As2Cu2Sr [I4/mmm], r2SCAN structure by HSE06 + Boltzmann transport with a constant relaxation time (remark: the same calculation in r2SCAN missed its lab check on Hall coefficients for a constant mean free path) → ordinary RH (B ∥ a, B → 0, 295 K) 11.7 ×10⁻¹⁰ m³/C, low-field ordinary RH (295 K, H ∥ c) 1.16 ×10⁻¹⁰ m³/C, orientation-averaged normal Hall coefficient at 295 K (low field, negative for n-type conduction) 8.20 ×10⁻¹⁰ m³/C
AgLaMg [P-62m], r2SCAN structure by LAK + Boltzmann transport with a constant mean free path (remark: the same calculation in r2SCAN missed its lab check) → ordinary RH (B ∥ a, B → 0, 295 K) 0.068 ×10⁻¹⁰ m³/C, low-field ordinary RH (295 K, H ∥ c) 5.38 ×10⁻¹⁰ m³/C, orientation-averaged normal Hall coefficient at 295 K (low field, negative for n-type conduction) 1.84 ×10⁻¹⁰ m³/C
MgRuSn4 [I4/mcm], r2SCAN structure by HSE06 + Boltzmann transport with a constant mean free path (remark: the same calculation in r2SCAN missed its lab check; the mean Hall coefficient's sign depends on the scattering that is assumed; so anisotropic that a polycrystal's value can lie far from the mean) → ordinary RH (B ∥ a, B → 0, 295 K) -14.6 ×10⁻¹⁰ m³/C, low-field ordinary RH (295 K, H ∥ c) -19.6 ×10⁻¹⁰ m³/C, orientation-averaged normal Hall coefficient at 295 K (low field, negative for n-type conduction) -16.3 ×10⁻¹⁰ m³/C
B2LuOs [Pnma], r2SCAN structure, axes b < a < c by r2SCAN + Boltzmann transport with a constant mean free path (remark: this method missed its lab check; a component's sign depends on the scattering that is assumed; the bands' parts of the mean Hall coefficient nearly cancel, so unequal scattering could change even its sign) → ordinary RH (B ∥ a, B → 0, 295 K) -10.5 ×10⁻¹⁰ m³/C, 295 K ordinary Hall coeff. (low field, B along b, − for electrons, + for holes) 5.00 ×10⁻¹⁰ m³/C, low-field ordinary RH (295 K, H ∥ c) -0.095 ×10⁻¹⁰ m³/C, orientation-averaged normal Hall coefficient at 295 K (low field, negative for n-type conduction) -1.85 ×10⁻¹⁰ m³/C
HfSiW [Pnma], r2SCAN structure, axes b < a < c by PBEsol + Boltzmann transport with a constant mean free path (remark: the same calculation in r2SCAN missed its lab check; a component's sign depends on the scattering that is assumed) → ordinary RH (B ∥ a, B → 0, 295 K) -1.04 ×10⁻¹⁰ m³/C, 295 K ordinary Hall coeff. (low field, B along b, − for electrons, + for holes) -4.37 ×10⁻¹⁰ m³/C, low-field ordinary RH (295 K, H ∥ c) -1.49 ×10⁻¹⁰ m³/C, orientation-averaged normal Hall coefficient at 295 K (low field, negative for n-type conduction) -2.30 ×10⁻¹⁰ m³/C
La2BiO2 [I4/mmm], r2SCAN structure by r2SCAN+SOC + Boltzmann transport with a constant mean free path (remark: the same calculation in r2SCAN missed its lab check; so anisotropic that a polycrystal's value can lie far from the mean; numerically unsure, as it hardly conducts in one direction) → ordinary RH (B ∥ a, B → 0, 295 K) 18.4 ×10⁻¹⁰ m³/C, low-field ordinary RH (295 K, H ∥ c) -0.427 ×10⁻¹⁰ m³/C, orientation-averaged normal Hall coefficient at 295 K (low field, negative for n-type conduction) 12.1 ×10⁻¹⁰ m³/C
AuCu3-type Pd3Sc, r2SCAN structure by r2SCAN + Boltzmann transport with a constant relaxation time (remark: this method missed its lab check on Hall coefficients for a constant mean free path) → 295 K ordinary Hall coeff. (low field, − for electrons, + for holes) 1.29 ×10⁻¹⁰ m³/C
HfOsSi [P-62m], r2SCAN structure by r2SCAN+SOC + Boltzmann transport with a constant relaxation time (remark: the same calculation in r2SCAN missed its lab check on Hall coefficients for a constant mean free path; a component's sign depends on the scattering that is assumed; so anisotropic that a polycrystal's value can lie far from the mean) → ordinary RH (B ∥ a, B → 0, 295 K) -0.458 ×10⁻¹⁰ m³/C, low-field ordinary RH (295 K, H ∥ c) -14.9 ×10⁻¹⁰ m³/C, orientation-averaged normal Hall coefficient at 295 K (low field, negative for n-type conduction) -5.29 ×10⁻¹⁰ m³/C
YAgSn [P63mc], r2SCAN structure by HSE06 + Boltzmann transport with a constant relaxation time (remark: the same calculation in r2SCAN missed its lab check on Hall coefficients for a constant mean free path; the mean Hall coefficient's sign depends on the scattering that is assumed; so anisotropic that a polycrystal's value can lie far from the mean) → ordinary RH (B ∥ a, B → 0, 295 K) 48.8 ×10⁻¹⁰ m³/C, low-field ordinary RH (295 K, H ∥ c) 71.8 ×10⁻¹⁰ m³/C, orientation-averaged normal Hall coefficient at 295 K (low field, negative for n-type conduction) 56.5 ×10⁻¹⁰ m³/C
GeNbNi [Pnma], r2SCAN structure, axes b < a < c by LAK + Boltzmann transport with a constant mean free path (remark: the same calculation in r2SCAN missed its lab check; so anisotropic that a polycrystal's value can lie far from the mean) → ordinary RH (B ∥ a, B → 0, 295 K) -1.59 ×10⁻¹⁰ m³/C, 295 K ordinary Hall coeff. (low field, B along b, − for electrons, + for holes) 1.40 ×10⁻¹⁰ m³/C, low-field ordinary RH (295 K, H ∥ c) -2.11 ×10⁻¹⁰ m³/C, orientation-averaged normal Hall coefficient at 295 K (low field, negative for n-type conduction) -0.769 ×10⁻¹⁰ m³/C
NaZn4Sb3 [P63/mmc], r2SCAN structure by HSE06 + Boltzmann transport with a constant relaxation time (remark: the same calculation in r2SCAN missed its lab check on Hall coefficients for a constant mean free path; its Fermi surface is small, so slight doping could change this greatly; it has a gap, or nearly one, in some functional, so may be no metal; the mean Hall coefficient's sign depends on the scattering that is assumed; may not be converged; so anisotropic that a polycrystal's value can lie far from the mean) → ordinary RH (B ∥ a, B → 0, 295 K) -136 ×10⁻¹⁰ m³/C, low-field ordinary RH (295 K, H ∥ c) -2000 ×10⁻¹⁰ m³/C, orientation-averaged normal Hall coefficient at 295 K (low field, negative for n-type conduction) -756 ×10⁻¹⁰ m³/C
Pt2Si2Y [I4/mmm], r2SCAN structure by r2SCAN+SOC + Boltzmann transport with a constant relaxation time (remark: the same calculation in r2SCAN missed its lab check on Hall coefficients for a constant mean free path) → ordinary RH (B ∥ a, B → 0, 295 K) 2.07 ×10⁻¹⁰ m³/C, low-field ordinary RH (295 K, H ∥ c) -1.10 ×10⁻¹⁰ m³/C, orientation-averaged normal Hall coefficient at 295 K (low field, negative for n-type conduction) 1.01 ×10⁻¹⁰ m³/C
RuSiTi [Pnma], r2SCAN structure, axes b < a < c by r2SCAN + Boltzmann transport with a constant relaxation time (remark: this method missed its lab check on Hall coefficients for a constant mean free path; the mean Hall coefficient's sign depends on the scattering that is assumed) → ordinary RH (B ∥ a, B → 0, 295 K) 19.4 ×10⁻¹⁰ m³/C, 295 K ordinary Hall coeff. (low field, B along b, − for electrons, + for holes) -9.90 ×10⁻¹⁰ m³/C, low-field ordinary RH (295 K, H ∥ c) -4.42 ×10⁻¹⁰ m³/C, orientation-averaged normal Hall coefficient at 295 K (low field, negative for n-type conduction) 1.70 ×10⁻¹⁰ m³/C
alpha-CV2, r2SCAN structure, axes a < c < b by LAK + Boltzmann transport with a constant mean free path (remark: the same calculation in r2SCAN missed its lab check) → ordinary RH (B ∥ a, B → 0, 295 K) 8.88 ×10⁻¹⁰ m³/C, 295 K ordinary Hall coeff. (low field, B along b, − for electrons, + for holes) 2.04 ×10⁻¹⁰ m³/C, low-field ordinary RH (295 K, H ∥ c) 5.24 ×10⁻¹⁰ m³/C, orientation-averaged normal Hall coefficient at 295 K (low field, negative for n-type conduction) 5.39 ×10⁻¹⁰ m³/C
Th3P4-type La3Se4, r2SCAN structure by r2SCAN + Boltzmann transport with a constant mean free path (remark: this method missed its lab check; without dispersion, so weakly bound layers or chains may lie too far apart) → 295 K ordinary Hall coeff. (low field, − for electrons, + for holes) -9.77 ×10⁻¹⁰ m³/C
TiAl3-type Ga3Hf, r2SCAN structure by r2SCAN + Boltzmann transport with a constant mean free path (remark: this method missed its lab check; the mean Hall coefficient's sign depends on the scattering that is assumed) → ordinary RH (B ∥ a, B → 0, 295 K) 2.30 ×10⁻¹⁰ m³/C, low-field ordinary RH (295 K, H ∥ c) 2.43 ×10⁻¹⁰ m³/C, orientation-averaged normal Hall coefficient at 295 K (low field, negative for n-type conduction) 2.34 ×10⁻¹⁰ m³/C
As4Ba3Cd2 [C2/m], r2SCAN structure, axes b < c < a by r2SCAN+SOC + Boltzmann transport with a constant mean free path (remark: the same calculation in r2SCAN missed its lab check; without dispersion, so weakly bound layers or chains may lie too far apart; its Fermi surface is small, so slight doping could change this greatly; it has a gap, or nearly one, in some functional, so may be no metal; a component's sign depends on the scattering that is assumed; so anisotropic that a polycrystal's value can lie far from the mean) → orientation-averaged normal Hall coefficient at 295 K (low field, negative for n-type conduction) 100 ×10⁻¹⁰ m³/C
CaSn [Cmcm], r2SCAN structure, axes c < a < b by LAK + Boltzmann transport with a constant mean free path (remark: the same calculation in r2SCAN missed its lab check; a component's sign depends on the scattering that is assumed) → ordinary RH (B ∥ a, B → 0, 295 K) -19.7 ×10⁻¹⁰ m³/C, 295 K ordinary Hall coeff. (low field, B along b, − for electrons, + for holes) -0.043 ×10⁻¹⁰ m³/C, low-field ordinary RH (295 K, H ∥ c) -3.93 ×10⁻¹⁰ m³/C, orientation-averaged normal Hall coefficient at 295 K (low field, negative for n-type conduction) -7.88 ×10⁻¹⁰ m³/C
Te4Zr5 [I4/m], r2SCAN structure by HSE06 + Boltzmann transport with a constant relaxation time (remark: the same calculation in r2SCAN missed its lab check on Hall coefficients for a constant mean free path; a component's sign depends on the scattering that is assumed) → ordinary RH (B ∥ a, B → 0, 295 K) 1.58 ×10⁻¹⁰ m³/C, low-field ordinary RH (295 K, H ∥ c) 9.67 ×10⁻¹⁰ m³/C, orientation-averaged normal Hall coefficient at 295 K (low field, negative for n-type conduction) 4.28 ×10⁻¹⁰ m³/C
CdTi2 [I4/mmm] by RPBE + Boltzmann transport with electron-phonon scattering (remark: the same calculation in r2SCAN missed its lab check on Hall coefficients for a constant mean free path) → ordinary RH (B ∥ a, B → 0, 295 K) 12.5 ×10⁻¹⁰ m³/C, low-field ordinary RH (295 K, H ∥ c) 4.14 ×10⁻¹⁰ m³/C, orientation-averaged normal Hall coefficient at 295 K (low field, negative for n-type conduction) 9.72 ×10⁻¹⁰ m³/C, Hall mobility μH limited by electron-phonon scattering (T = 295 K, from orientationally averaged quantities) 23 cm2/V·s
Re4Si2Y [P4_2/mnm], r2SCAN structure by LAK + Boltzmann transport with a constant relaxation time (remark: the same calculation in r2SCAN missed its lab check on Hall coefficients for a constant mean free path; so anisotropic that a polycrystal's value can lie far from the mean) → ordinary RH (B ∥ a, B → 0, 295 K) 1.98 ×10⁻¹⁰ m³/C, low-field ordinary RH (295 K, H ∥ c) -0.221 ×10⁻¹⁰ m³/C, orientation-averaged normal Hall coefficient at 295 K (low field, negative for n-type conduction) 1.24 ×10⁻¹⁰ m³/C
As2LuNi4 [P4_2/mnm], r2SCAN structure by LAK + Boltzmann transport with a constant relaxation time (remark: the same calculation in r2SCAN missed its lab check on Hall coefficients for a constant mean free path; the mean Hall coefficient's sign depends on the scattering that is assumed; so anisotropic that a polycrystal's value can lie far from the mean) → ordinary RH (B ∥ a, B → 0, 295 K) 0.889 ×10⁻¹⁰ m³/C, low-field ordinary RH (295 K, H ∥ c) 7.06 ×10⁻¹⁰ m³/C, orientation-averaged normal Hall coefficient at 295 K (low field, negative for n-type conduction) 2.95 ×10⁻¹⁰ m³/C
MgRh6As4 [P-6m2], r2SCAN structure by r2SCAN+SOC + Boltzmann transport with a constant mean free path (remark: the same calculation in r2SCAN missed its lab check) → ordinary RH (B ∥ a, B → 0, 295 K) 0.629 ×10⁻¹⁰ m³/C, low-field ordinary RH (295 K, H ∥ c) 8.29 ×10⁻¹⁰ m³/C, orientation-averaged normal Hall coefficient at 295 K (low field, negative for n-type conduction) 3.18 ×10⁻¹⁰ m³/C
Nb3Te [Pm-3n], r2SCAN structure by PBEsol + Boltzmann transport with a constant relaxation time (remark: the same calculation in r2SCAN missed its lab check on Hall coefficients for a constant mean free path) → 295 K ordinary Hall coeff. (low field, − for electrons, + for holes) -3.43 ×10⁻¹⁰ m³/C